| Crystal | Symmetry | System | Functional | Remark | Result |
|---|---|---|---|---|---|
| orthorhombic zirconium monoboride (ZrB) | #62 | using the TiB cell parameters | MS-B86bl | - | electronic DOS in a window of about ±0.2 eV centered on the Fermi energy 0.520 states/eV per atom |
| PtNiF2 | R-3m | +2.4% biaxial strain in the (0001) plane | LDA | - | electronic DOS in a window of about ±0.2 eV centered on the Fermi energy 0.958 states/eV per atom; average band velocity magnitude at E_F 2.136 10⁵ m/s; degree of spin polarisation around E_F 5.85 %; maximum site-projected spin moment 1.574 Bohr magnetons |
| tetragonal CoTi3Cu4 | #99 | under +5.4% shear between [110] and [001] | GGA-PBEsol | - | electronic DOS in a window of about ±0.2 eV centered on the Fermi energy 1.030 states/eV per atom; strain energy E_s 8.494 meV/atom; τ 3.970 GPa |
| rhombohedral Sr2AgGa | #160 | using the Sr2CuGa cell parameters | GGA-PBEsol | - | electronic DOS in a window of about ±0.2 eV centered on the Fermi energy 0.914 states/eV per atom; average band velocity magnitude at E_F 3.090 10⁵ m/s |
| YFeIrSi2 | I-4m2 | -2% biaxial strain in the (001) plane | r²SCAN | - | electronic DOS in a window of about ±0.2 eV centered on the Fermi energy 0.455 states/eV per atom; strain energy E_s 13.98 meV/atom; average in-plane stress (σ_xx + σ_yy)/2 (tensile > 0) -7.154 GPa |
| hexagonal UCuGa | #189 | - | PBEsol+SOC | - | electronic DOS in a window of about ±0.2 eV centered on the Fermi energy 2.018 states/eV per atom; maximum site-projected spin moment 1.973 Bohr magnetons; largest orbital moment magnitude on any atom 1.707 Bohr magnetons |
| tetragonal RhNi2Cu2Al5 | #99 | - | OFR2 | - | electronic DOS in a window of about ±0.2 eV centered on the Fermi energy 0.348 states/eV per atom |
| VRhAu | I4mm | on the lattice of NbRhAu | r²SCAN | - | electronic DOS in a window of about ±0.2 eV centered on the Fermi energy 0.606 states/eV per atom; average band velocity magnitude at E_F 2.882 10⁵ m/s; degree of spin polarisation around E_F 34.02 %; maximum site-projected spin moment 1.053 Bohr magnetons |
| orthorhombic ZrTaPt8 | #65 | - | GGA-PBEsol | - | electronic DOS in a window of about ±0.2 eV centered on the Fermi energy 1.047 states/eV per atom |
| CoPtCuAl5 | P4mm | - | GGA-PBEsol | - | electronic DOS in a window of about ±0.2 eV centered on the Fermi energy 0.439 states/eV per atom; degree of spin polarisation around E_F 9.49 %; maximum site-projected spin moment 0.206 Bohr magnetons |
| Ru5Pt4Mn | P4/mmm | - | HSE | not the ground state; doubtful | electronic DOS in a window of about ±0.2 eV centered on the Fermi energy 0.823 states/eV per atom |
| cubic TaZrAl4 | #216 | - | vdW-DF2 | - | electronic DOS in a window of about ±0.2 eV centered on the Fermi energy 0.469 states/eV per atom |
| CoPtRu2Al4 | P4mm | - | GGA-PBEsol | - | electronic DOS in a window of about ±0.2 eV centered on the Fermi energy 0.565 states/eV per atom; G_VRH 99.42 GPa; Young's modulus (Voigt–Reuss–Hill average) 257.1 GPa; elastic stiffness coefficient c11 290.9 GPa; elastic stiffness coefficient c12 178.2 GPa; elastic stiffness coefficient c13 144.0 GPa |
| NbRu2Cu | P4/mmm | - | GGA-PBEsol | - | electronic DOS in a window of about ±0.2 eV centered on the Fermi energy 1.013 states/eV per atom; average band velocity magnitude at E_F 3.239 10⁵ m/s |
| Co2Ag3Cu3 | Amm2 | +4.5% shear strain between [010] and [001] | r²SCAN | - | electronic DOS in a window of about ±0.2 eV centered on the Fermi energy 0.423 states/eV per atom; degree of spin polarisation around E_F -34.85 %; maximum site-projected spin moment 1.870 Bohr magnetons; strain energy E_s 6.802 meV/atom; τ 3.417 GPa |
| orthorhombic PdSn | #62 | +0.75% uniaxial deformation along [100] | vdW-DF2 | - | electronic DOS in a window of about ±0.2 eV centered on the Fermi energy 0.256 states/eV per atom |
| orthorhombic TiPt3Al5 | #44 | - | LDA | - | electronic DOS in a window of about ±0.2 eV centered on the Fermi energy 0.596 states/eV per atom |
| orthorhombic AgBi | #63 | - | LDA | - | electronic DOS in a window of about ±0.2 eV centered on the Fermi energy 0.416 states/eV per atom; average band velocity magnitude at E_F 9.957 10⁵ m/s |
| tetragonal RhNiCu3Al5 | #99 | - | WC | - | electronic DOS in a window of about ±0.2 eV centered on the Fermi energy 0.311 states/eV per atom |
| MgZnPt3Si | R3m | - | HSE | doubtful | electronic DOS in a window of about ±0.2 eV centered on the Fermi energy 0.139 states/eV per atom |
| Ag2CuIn2 | C2/m | +3% biaxial strain in the (010) plane | LDA | - | electronic DOS in a window of about ±0.2 eV centered on the Fermi energy 0.300 states/eV per atom; strain energy E_s 13.78 meV/atom; average in-plane stress (σ_xx + σ_yy)/2 (tensile > 0) 3.617 GPa |
| monoclinic PtPd2NiGe4 | #6 | - | SOGGA11 | - | electronic DOS in a window of about ±0.2 eV centered on the Fermi energy 0.306 states/eV per atom |
| L12 VCo3 | - | biaxially strained by +2.4% in the (001) plane, cell otherwise fixed | r²SCAN | - | electronic DOS in a window of about ±0.2 eV centered on the Fermi energy 0.722 states/eV per atom; average band velocity magnitude at E_F 2.872 10⁵ m/s; strain energy E_s 22.07 meV/atom; average in-plane stress (σ_xx + σ_yy)/2 (tensile > 0) 13.27 GPa |
| rhombohedral HfZrCSi | #160 | - | TPSS | - | electronic DOS in a window of about ±0.2 eV centered on the Fermi energy 0.361 states/eV per atom; average band velocity magnitude at E_F 5.744 10⁵ m/s |
| Fe3Al2Si | P-3m1 | +2% biaxial strain in the (0001) plane | r2SCAN+SOC | doubtful | electronic DOS in a window of about ±0.2 eV centered on the Fermi energy 0.800 states/eV per atom; maximum site-projected spin moment 0.882 Bohr magnetons; largest orbital moment magnitude on any atom 0.037 Bohr magnetons |
| La3Pt2N3P2 | I4/mmm | - | r²SCAN | - | electronic DOS in a window of about ±0.2 eV centered on the Fermi energy 0.299 states/eV per atom |
| rhombohedral Nb2V3Mo | #166 | (0001)-plane biaxial strain: -2% | GGA-PBEsol | doubtful: the average over energy may be far from the value at the Fermi level itself, and can even change the other way | electronic DOS in a window of about ±0.2 eV centered on the Fermi energy 0.740 states/eV per atom |
| orthorhombic MnCoNi4 | #47 | - | GGA-PBEsol | - | electronic DOS in a window of about ±0.2 eV centered on the Fermi energy 1.353 states/eV per atom; degree of spin polarisation around E_F -1.69 %; maximum site-projected spin moment 2.286 Bohr magnetons |
| tetragonal Ni2CrS4 | #121 | - | TM | - | electronic DOS in a window of about ±0.2 eV centered on the Fermi energy 0.890 states/eV per atom |
| tetragonal Cs2RbNbOF5 | #107 | (100)-plane biaxial strain: +2% | LDA | - | electronic DOS in a window of about ±0.2 eV centered on the Fermi energy 0.540 states/eV per atom; strain energy E_s 2.874 meV/atom; average in-plane stress (σ_xx + σ_yy)/2 (tensile > 0) 1.115 GPa |
| hexagonal TaWIr6 | #187 | (0001)-plane biaxial strain: +2% | GGA-PBEsol | - | electronic DOS in a window of about ±0.2 eV centered on the Fermi energy 0.444 states/eV per atom; strain energy E_s 24.95 meV/atom; average in-plane stress (σ_xx + σ_yy)/2 (tensile > 0) 13.50 GPa |
| tetragonal Sc3Cu2Hg | #123 | - | BEEF-vdW | - | electronic DOS in a window of about ±0.2 eV centered on the Fermi energy 0.826 states/eV per atom |